Simulation summary

r²SCAN+rVV10 run on Pca21-phase ZrO2 with calcium on 3.12% of its cation sites, 1.56% of its O sites vacant to compensate and a further 1.56% vacant without compensation, stress-free, one quasi-random Zr31CaO62 cell (remark: not checked against measurements) finished: Hill bulk modulus = 205 GPa, Hill shear modulus = 99 GPa
r²SCAN+rVV10 run on Pca21-phase Hf0.5Zr0.5O2 doped with 6.25% Y and 6.25% Gd (cation-site basis) and containing 3.12% compensating O vacancies (O-site basis), stress-free, one quasi-random Hf14Zr14Y2Gd2O62 cell (remark: not checked against measurements) finished: Hill bulk modulus = 208 GPa, Hill shear modulus = 90 GPa
r²SCAN+rVV10 run on polar Pca2₁ phase of ZrO2 with 3.12 cat.% Si, stress-free, one quasi-random Zr31SiO64 cell (remark: not checked against measurements) finished: Hill bulk modulus = 194 GPa, Hill shear modulus = 98 GPa
HSE06 hybrid DFT run on polar Pca2₁ phase of HfO2 with 6.25 cat.% Al and compensating vacancies on 1.56% of O sites, the Al filling adjacent cation planes perpendicular to b in turn, stress-free, Hf30Al2O63 cell (remark: not checked against measurements) finished: Hill bulk modulus = 183 GPa, Hill shear modulus = 96 GPa
r²SCAN+rVV10 run on (Gd,Ce):ZrO2, tetragonal P42/nmc, 12.5% Gd plus 6.25% Ce cation-site substitution with compensating vacancies on 3.12% of O sites, stress-free, one quasi-random Zr26Gd4Ce2O62 cell (remark: not checked against measurements; the tetragonal cell is distorted, and is tetragonal only on average) finished: Hill bulk modulus = 186 GPa, Hill shear modulus = 67 GPa
r2SCAN meta-GGA run on polar Pca2₁ HfO2 with cation-site fractions of 12.5% Ga and 12.5% Ta, stress-free, one quasi-random Hf24Ga4Ta4O64 cell (remark: not checked against measurements; the polar phase is strongly distorted; uncertain, as one strain is very soft) finished: Hill bulk modulus = 85 GPa, Hill shear modulus = 63 GPa
HSE06 hybrid DFT run on Hf0.5Zr0.5O2:Co (Pca2₁, 9.38% cation-site substitution, 4.69% of O sites vacant for charge balance), stress-free, one quasi-random Zr15Hf14Co3O61 cell (remark: not checked against measurements) finished: Hill bulk modulus = 192 GPa, Hill shear modulus = 84 GPa
r²SCAN+rVV10 run on monoclinic P21/c ZrO2 with 6.25% cation-site Er doping and 1.56% of O sites vacant for charge compensation, stress-free, one quasi-random Zr30Er2O63 cell (remark: not checked against measurements) finished: Hill bulk modulus = 181 GPa, Hill shear modulus = 87 GPa
DFT-LDA run on polar orthorhombic (Pca21) Hf0.5Zr0.5O2 with Al on 6.25% of the cation sites, Sc on 6.25% of the cation sites and compensating vacancies on 3.12% of the O sites, stress-free, one quasi-random Hf14Zr14Al2Sc2O62 cell (remark: not checked against measurements; a more distorted form of the stress-free polar phase is lower; uncertain, as one strain is very soft) finished: Hill bulk modulus = 216 GPa, Hill shear modulus = 93 GPa
r²SCAN+rVV10 run on monoclinic (P21/c) ZrO2 with Ti on 37.5% of the cation sites, stress-free, one quasi-random Zr20Ti12O64 cell (remark: not checked against measurements) finished: Hill bulk modulus = 144 GPa, Hill shear modulus = 68 GPa
r2SCAN meta-GGA run on polar Pca2₁ HfO2 with cation-site fractions of 12.5% La and 6.25% W, stress-free, one quasi-random Hf26La4W2O64 cell (remark: not checked against measurements) finished: Hill bulk modulus = 162 GPa, Hill shear modulus = 82 GPa
r²SCAN+rVV10 run on monoclinic P21/c HfO2 with 12.5% cation-site Yb doping and 3.12% of O sites vacant for charge compensation, stress-free, one quasi-random Hf28Yb4O62 cell (remark: not checked against measurements) finished: Hill bulk modulus = 199 GPa, Hill shear modulus = 94 GPa
r²SCAN+rVV10 run on monoclinic (P21/c) Hf0.5Zr0.5O2 where Y and Ce occupy 12.5% and 6.25% of the cation sites and compensating vacancies occupy 3.12% of the O sites, stress-free, one quasi-random Hf13Zr13Y4Ce2O62 cell (remark: not checked against measurements; the monoclinic phase is strongly distorted) finished: Hill bulk modulus = 141 GPa, Hill shear modulus = 76 GPa
DFT (PBEsol) run on Nb,N-codoped polar orthorhombic ZrO2 (Pca2₁) with Nb on 3.12% of cation sites and N on 1.56% of anion sites, stress-free, one quasi-random Zr31NbO63N cell (remark: not checked against measurements) finished: Hill bulk modulus = 207 GPa, Hill shear modulus = 104 GPa
HSE06 hybrid DFT run on ZrO2:Mn (Pca2₁, 6.25% cation-site substitution, 3.12% of O sites vacant for charge balance), stress-free, one quasi-random Zr30Mn2O62 cell (remark: not checked against measurements) finished: Hill bulk modulus = 195 GPa, Hill shear modulus = 94 GPa
r2SCAN meta-GGA run on polar orthorhombic (Pca21) HfO2 with Al on 12.5% of the cation sites, Ge on 6.25% of the cation sites and compensating vacancies on 3.12% of the O sites, stress-free, one quasi-random Hf26Al4Ge2O62 cell (remark: not checked against measurements; the polar phase is strongly distorted; uncertain, as one strain is very soft) finished: Hill bulk modulus = 176 GPa, Hill shear modulus = 71 GPa
DFT (PBEsol) run on polar Pca2₁ phase of HfO2 with 3.12 cat.% C, stress-free, one quasi-random Hf31CO64 cell (remark: not checked against measurements) finished: Hill bulk modulus = 210 GPa, Hill shear modulus = 105 GPa
r2SCAN meta-GGA run on polar orthorhombic (Pca21) Hf0.5Zr0.5O2 with Ga on 12.5% of the cation sites and Nb on 12.5% of the cation sites, stress-free, one quasi-random Hf12Zr12Ga4Nb4O64 cell (remark: not checked against measurements; the polar phase is strongly distorted; uncertain, as one strain is very soft) finished: Hill bulk modulus = 129 GPa, Hill shear modulus = 66 GPa
r2SCAN meta-GGA run on Hf0.5Zr0.5O2:Co (Pca2₁, 3.12% cation-site substitution, 1.56% of O sites vacant for charge balance), stress-free, one quasi-random Zr16Hf15CoO63 cell (remark: not checked against measurements) finished: Hill bulk modulus = 205 GPa, Hill shear modulus = 104 GPa
DFT (PBEsol) run on polar orthorhombic (Pca21) Hf0.75Zr0.25O2 with Al on 12.5% of the cation sites and compensating vacancies on 3.12% of the O sites, stress-free, one quasi-random Hf21Zr7Al4O62 cell (remark: not checked against measurements; uncertain, as one strain is very soft) finished: Hill bulk modulus = 166 GPa, Hill shear modulus = 80 GPa
DFT-LDA run on polar orthorhombic (Pca21) ZrO2 with Ti on 25% of the cation sites, stress-free, one quasi-random Zr24Ti8O64 cell (remark: not checked against measurements; uncertain, as one strain is very soft) finished: Hill bulk modulus = 193 GPa, Hill shear modulus = 101 GPa
r²SCAN+rVV10 run on HfO2:Sc (Pca2₁, 6.25% cation-site substitution, 1.56% of O sites vacant for charge balance), stress-free, one quasi-random Hf30Sc2O63 cell (remark: not checked against measurements) finished: Hill bulk modulus = 224 GPa, Hill shear modulus = 114 GPa
r²SCAN+rVV10 run on t-phase Hf0.5Zr0.5O2 (P42/nmc) with 12.5% Yb (cation-site basis) and 3.12% compensating O vacancies (O-site basis), stress-free, one quasi-random Hf14Zr14Yb4O62 cell (remark: not checked against measurements; the tetragonal cell is distorted, and is tetragonal only on average) finished: Hill bulk modulus = 203 GPa, Hill shear modulus = 79 GPa
DFT-LDA run on orthorhombic Pca21 HfO2 in which Y takes 12.5% of the metal sites by filling one adjacent metal plane after another normal to the a axis and 3.12% of the O atoms are removed to balance the charge, stress-free, Hf28Y4O62 cell (remark: not checked against measurements) finished: Hill bulk modulus = 227 GPa, Hill shear modulus = 97 GPa
DFT-LDA run on polar orthorhombic (Pca21) ZrO2 with Mg on 3.12% of the cation sites and Ta on 6.25% of the cation sites, stress-free, one quasi-random Zr29Ta2MgO64 cell (remark: not checked against measurements) finished: Hill bulk modulus = 219 GPa, Hill shear modulus = 108 GPa
r²SCAN+rVV10 run on Pca21-phase ZrO2 with aluminum on 6.25% of its cation sites, 1.56% of its O sites vacant to compensate and a further 1.56% vacant without compensation, stress-free, one quasi-random Zr30Al2O62 cell (remark: not checked against measurements; uncertain, as one strain is very soft) finished: Hill bulk modulus = 186 GPa, Hill shear modulus = 84 GPa
r²SCAN+rVV10 run on monoclinic (P21/c) ZrO2 with In on 12.5% of the cation sites and Ta on 12.5% of the cation sites, stress-free, one quasi-random Zr24In4Ta4O64 cell (remark: not checked against measurements) finished: Hill bulk modulus = 158 GPa, Hill shear modulus = 87 GPa
r2SCAN meta-GGA run on Pca21-phase ZrO2 doped with 3.12% La and 3.12% Ga (cation-site basis) and containing 1.56% compensating O vacancies (O-site basis), stress-free, one quasi-random Zr30LaGaO63 cell (remark: not checked against measurements) finished: Hill bulk modulus = 187 GPa, Hill shear modulus = 98 GPa
DFT (PBEsol) run on polar orthorhombic (Pca21) ZrO2 with Dy on 12.5% of the cation sites and compensating vacancies on 3.12% of the O sites, stress-free, one quasi-random Zr28Dy4O62 cell (remark: not checked against measurements; a more distorted form of the stress-free polar phase is lower) finished: Hill bulk modulus = 202 GPa, Hill shear modulus = 86 GPa
DFT-LDA run on polar orthorhombic (Pca21) ZrO2 with Ce on 18.8% of the cation sites, stress-free, one quasi-random Zr26Ce6O64 cell (remark: not checked against measurements) finished: Hill bulk modulus = 228 GPa, Hill shear modulus = 93 GPa
r²SCAN+rVV10 run on monoclinic (P21/c) ZrO2 with Gd on 6.25% of the cation sites, Ti on 3.12% of the cation sites and compensating vacancies on 1.56% of the O sites, stress-free, one quasi-random Zr29Gd2TiO63 cell (remark: not checked against measurements) finished: Hill bulk modulus = 170 GPa, Hill shear modulus = 87 GPa
DFT-LDA run on Hf0.25Zr0.75O2, polar orthorhombic Pca21 structure, O sublattice 1.56% vacant with no charge compensation, stress-free, one quasi-random Zr24Hf8O63 cell (remark: not checked against measurements) finished: Hill bulk modulus = 222 GPa, Hill shear modulus = 111 GPa